Simulation summary

With RPA@r2SCAN, we obtain for Al2CS (space group I-42d) a formation enthalpy of -0.85 eV/atom.

Calculations on monoclinic AlBiTe₂ (space group #15) with MACE-MPA-0 (machine-learned potential) yield a formation enthalpy of -0.23 eV/atom.